Calculated properties

TaSi2 (P6222, No. 180), interstitial boron diffusion | r2SCAN+rVV10 on rescaled r2SCAN geometries (remark: not checked against measurements; by separate channels that join only at a higher energy) | diffusion barrier in the (001) plane without zero-point correction 2.06 eV | energy barrier to diffusion parallel to the (001) plane with zero-point vibrational energy from r2SCAN 2.03 eV
Ta2C (P-3m1, No. 164), interstitial fluorine diffusion | PBEsol on rescaled r2SCAN geometries (remark: not checked against measurements) | diffusion barrier in the (001) plane without zero-point correction 1.69 eV | energy barrier to diffusion parallel to the (001) plane with zero-point vibrational energy from r2SCAN 1.66 eV